Computed values

| formula | system | theory | remark | D_0 [eV] |
|---|---|---|---|---|
| gas-phase dissociation Si(OH)3(OMe) → Si(OH)3 + OCH3 | - | CCSD(T)//ωB97X-D3(BJ) | not checked against measurements | 5.40 |
| gas-phase dissociation Si(OH)(OEt) → Si(OH) + OEt | - | PBE0-D3(BJ)//ωB97X-D3(BJ) | not checked against measurements; a structure keeps a stray imaginary mode | 4.54 |
| the gas-phase dissociation GeH3(tBu) → GeH2(tBu) + H | - | B2GP-PLYP-D3(BJ)//ωB97X-D3(BJ) | not checked against measurements | 3.52 |
| the gas-phase dissociation SnCl3 → SnCl2 + Cl | - | PBE0-D3(BJ)//ωB97X-D3(BJ) | not checked against measurements | 1.91 |
| the gas-phase dissociation TaMeCl → TaMe + Cl | - | r2SCAN-D4//ωB97X-D3(BJ) | not checked against measurements; a ground state's spin is unsure | 5.14 |
| the gas-phase dissociation Zr(NH2)(NMe2)2 → Zr(NMe2)2 + NH2 | - | B2GP-PLYP-D3(BJ)//ωB97X-D3(BJ) | not checked against measurements; a ground state's spin is unsure | 4.50 |
| the gas-phase dissociation GaMe(NH2) → GaMe + NH2 | - | r2SCAN-D4//ωB97X-D3(BJ) | not checked against measurements | 2.18 |
| gas-phase dissociation Ru(EtCp)Me(CO) → Ru(EtCp)Me + CO | - | ωB97M-V//ωB97X-D3(BJ) | not checked against measurements; far from the other functionals | 1.77 |
| gas-phase dissociation Ru(PhEt) → Ru + PhEt | PhEt: ethylbenzene | ωB97M-V//ωB97X-D3(BJ) | not checked against measurements; an atom's spin-orbit lowering may be too small | 1.94 |
| dissociation of gaseous SnF4(C2H4) into SnF4 and C2H4 | - | B2GP-PLYP-D3(BJ)//ωB97X-D3(BJ) | not checked against measurements | 0.35 |
| unimolecular decomposition of FeI(CO)(g) to Fe(CO)(g) and I(g) | - | r2SCAN-D4//ωB97X-D3(BJ) | not checked against measurements; a ground state's spin is unsure | 3.65 |
| the gas-phase dissociation Mo(O)MeCl → MoMeCl + O | - | ωB97M-V//ωB97X-D3(BJ) | not checked against measurements | 6.55 |
| gas-phase dissociation SeMe(SH) → Se(SH) + CH3 | - | B2GP-PLYP-D3(BJ)//ωB97X-D3(BJ) | not checked against measurements | 2.31 |
| the gas-phase dissociation ZnCl(O2CH) → ZnCl + O2CH | - | CCSD(T)//ωB97X-D3(BJ) | not checked against measurements | 4.74 |
| unimolecular decomposition of AlCl2(NC4H8)(g) to AlCl(NC4H8)(g) and Cl(g) | ligand: pyrrolidino | r2SCAN-D4//ωB97X-D3(BJ) | not checked against measurements | 5.01 |
| unimolecular decomposition of SeI4(g) to SeI3(g) and I(g) | - | CCSD(T)//ωB97X-D3(BJ) | not checked against measurements | 0.55 |
| the gas-phase dissociation ClCN → CCl + N | parent molecule: cyanogen chloride | r2SCAN-D4//ωB97X-D3(BJ) | not checked against measurements | 7.72 |
| dissociation of gaseous AuCl(PH3) into AuCl and PH3 | - | B2GP-PLYP-D3(BJ)//ωB97X-D3(BJ) | not checked against measurements | 2.53 |
| unimolecular decomposition of GeOF2(g) to GeOF(g) and F(g) | - | CCSD(T)//ωB97X-D3(BJ) | not checked against measurements | 4.66 |
| the gas-phase dissociation SiCl2(NH3) → SiCl2 + NH3 | - | r2SCAN-D4//ωB97X-D3(BJ) | not checked against measurements | 0.91 |
| the gas-phase dissociation Ta(NH2)4 → Ta(NH2)3 + NH2 | - | PBE0-D3(BJ)//ωB97X-D3(BJ) | not checked against measurements | 4.00 |
| unimolecular decomposition of GeCl2I(g) to GeCl2(g) and I(g) | - | PBE0-D3(BJ)//ωB97X-D3(BJ) | not checked against measurements | 0.94 |
| dissociation of gaseous SnCl(NH2)3 into SnCl(NH2)2 and NH2 | - | PBE0-D3(BJ)//ωB97X-D3(BJ) | not checked against measurements | 2.94 |
| the gas-phase dissociation TaH2F3 → TaHF3 + H | - | ωB97M-V//ωB97X-D3(BJ) | not checked against measurements | 2.78 |
| unimolecular decomposition of TiF2(OH)2(g) to TiF(OH)2(g) and F(g) | - | ωB97M-V//ωB97X-D3(BJ) | not checked against measurements | 5.61 |
| gas-phase dissociation GeF4(SMe2) → GeF3(SMe2) + F | - | B2GP-PLYP-D3(BJ)//ωB97X-D3(BJ) | not checked against measurements | 5.06 |
| gas-phase dissociation HfCp(NH2) → HfCp + NH2 | - | CCSD(T)//ωB97X-D3(BJ) | not checked against measurements; spin-contaminated | 4.38 |
| dissociation of gaseous AcOH into CH3CO and OH | parent molecule: acetic acid | r2SCAN-D4//ωB97X-D3(BJ) | not checked against measurements | 4.53 |
| unimolecular decomposition of Si(CF3)Cl2(g) to Si(CF3)Cl(g) and Cl(g) | - | r2SCAN-D4//ωB97X-D3(BJ) | not checked against measurements | 3.57 |
| unimolecular decomposition of GeF3Br(g) to GeF2Br(g) and F(g) | - | CCSD(T)//ωB97X-D3(BJ) | not checked against measurements | 5.32 |
| gas-phase dissociation AlMe2(CH2Ph) → AlMe2 + CH2Ph | - | ωB97M-V//ωB97X-D3(BJ) | not checked against measurements | 3.14 |
| gas-phase dissociation RuCp(CO)2 → RuCp(CO) + CO | - | B2GP-PLYP-D3(BJ)//ωB97X-D3(BJ) | not checked against measurements | 2.51 |